{"formula": "CdCl3FKRb", "sg": "Imm2, #44", "xc": "SevenNet-l3i5 (machine-learned potential)", "remark": "doubtful: the cell and its end members may not have kept one structure", "energy relative to the composition-weighted average of Rb2CdFCl3 and K2CdFCl3 in their Immm forms [meV atom⁻¹]": 0.661}